At the PBEsol level, Y6ScGaN8 [C2/m] shows a crystal density of 5.913 g/cm³, an average nearest-neighbor distance of 2.337 Å, a lattice parameter a of 21.86 Å, a b lattice parameter of 3.348 Å, a lattice constant c of 5.865 Å and a conventional-cell β of 95.95 deg.
According to r²SCAN, K2SnGeCl6 [Pm] (+1.5% biaxial strain in the (100) plane) has a lattice parameter a of 5.689 Å, a b lattice parameter of 7.080 Å, a lattice constant c of 7.961 Å, a crystal density of 2.609 g/cm³, an average nearest-neighbor distance of 2.591 Å and a minimum first-shell distance around Cl of 2.325 Å.
According to PBEsol, Cs4BaBr6 [R-3c] (+2.4% uniaxial strain along [11-20]) (remark: doubtful) has a harmonic average of the effective mass of holes over crystal directions of 1.574 m_e.
According to PBEsol, Al4PAs3 [R3m] (on the lattice of Ga4PAs3) has a theoretical minimum direct band gap of 2.055 eV.
According to PBE, Pt2GeSi [Pmc21] (remark: doubtful: it includes the strain energy of another functional's geometry) has an enthalpy of formation of -0.53 eV per atom.
According to PBEsol, a free-standing 2D crystal of vanadyl molybdate (remark: doubtful) has a max. atomic spin moment m_s of 0.329 μB.
According to rev-vdW-DF2, rhenium ditelluride [P63/mmc] has a volume of 26.1 Å³/atom.
At the PW91 level, SnSi2 [P6/mmm] shows a density of states within about 0.2 eV of the Fermi energy of 0.593 states/eV per atom, a mean magnitude of the group velocity on the Fermi surface of 9.995 10⁵ m/s and a relative energy vs. the P-3m1 polymorph of 247.4 meV per atom.
At the LDA level, SbScSeTe2 [R3m] shows an enthalpy of formation of -0.80 eV per atom.
At the LDA (VWN) level, GdHf2Ge2 [I4/mmm] shows a density of states within about 0.2 eV of the Fermi energy of 0.941 states/eV per atom, a DOS spin polarization near E_F of -7.25 % and a max. atomic spin moment m_s of 6.915 μB.
At the r²SCAN level, WSeO6 [P4mm] (remark: doubtful) shows a harmonic average of the effective mass of holes over crystal directions of 1.459 m_e.
According to PET-OMAD-S (machine-learned potential), ruthenium monosilicide [Pnma] has an enthalpy of formation of -0.65 eV per atom. As measured, RuSi (phase not stated) has a formation enthalpy of -15.9 kcal/mol, or -0.345 eV/atom (298 K).